Computed values

Na2Te3Mo3O16 (C2, no. 5), neutral O vacancy (site 6 of 8), relative to the pure elements, supercell of 24 atoms by DFT-PBEsol (remark: doubtful: the run may have ended in a false, metastable or unconverged electronic or spin state) => formation energy 3.17 eV
Pt3PdSe8 (R-3m, no. 166), 2D sheet, number of layers: 1 by optB86b-vdW => ionization potential 5.74 eV